Calculated properties

PET-OMat-S (machine-learned potential) gives BaCuZnGe2 (I-4m2, no. 119) a shear modulus (Hill average) of 23.86 GPa, a Young's modulus (Hill average) of 62.92 GPa, an elastic constant C11 of 105.2 GPa, an elastic constant C12 of 29.94 GPa, an elastic constant C13 of 41.79 GPa and an elastic constant C33 of 83.85 GPa.
rev-vdW-DF2 predicts that AlS2 (P-1, no. 2) has a shear modulus (Hill average) of 14.09 GPa, a Young's modulus (Hill average) of 35.13 GPa and a Poisson's ratio (Hill average) of 0.247.
PET-MAD-S 1.6 (machine-learned potential) predicts that CuHfN2 (I41/amd, no. 141) has a shear modulus (Hill average) of 96.86 GPa, a Young's modulus (Hill average) of 250.5 GPa, an elastic constant C11 of 476.9 GPa, an elastic constant C12 of 181.9 GPa, an elastic constant C13 of 140.8 GPa and an elastic constant C33 of 181.6 GPa.
GGA-PBEsol gives Y3O2 (R-3m, no. 166) a shear modulus (Hill average) of 52.33 GPa, a Young's modulus (Hill average) of 134.2 GPa, an elastic constant C11 of 189.6 GPa, an elastic constant C12 of 60.21 GPa, an elastic constant C13 of 64.22 GPa and an elastic constant C33 of 169.7 GPa.
MACE-MPA-0 (machine-learned potential) predicts that La2Ni2Au3 (C2/m) has a shear modulus (Hill average) of 27.53 GPa, a Young's modulus (Hill average) of 74.62 GPa, a Poisson's ratio (Hill average) of 0.355, a longitudinal speed of sound in a polycrystal of 3.275 km/s, a transverse speed of sound in a polycrystal of 1.552 km/s and an elastic Debye temperature of 190.1 K.
GGA-PBEsol predicts that HfMgTi2P2 (I4mm, no. 107) has a shear modulus (Hill average) of 59.35 GPa, a Young's modulus (Hill average) of 154.8 GPa, an elastic constant C11 of 160.9 GPa, an elastic constant C12 of 112.3 GPa, an elastic constant C13 of 101.1 GPa and an elastic constant C33 of 247.0 GPa.
PET-OMat-S (machine-learned potential) gives Y2MnCuSi4 (Amm2) a shear modulus (Hill average) of 37.94 GPa, a Young's modulus (Hill average) of 101.3 GPa, a Poisson's ratio (Hill average) of 0.335, a longitudinal speed of sound in a polycrystal of 5.542 km/s, a transverse speed of sound in a polycrystal of 2.760 km/s and an elastic Debye temperature of 358.4 K.
SevenNet-l3i5 (machine-learned potential) predicts that SrCu3InSe4 (Ama2, no. 40) has a shear modulus (Hill average) of 15.47 GPa, a Young's modulus (Hill average) of 41.87 GPa, a Poisson's ratio (Hill average) of 0.353, a longitudinal speed of sound in a polycrystal of 3.506 km/s, a transverse speed of sound in a polycrystal of 1.670 km/s and an elastic Debye temperature of 195.0 K.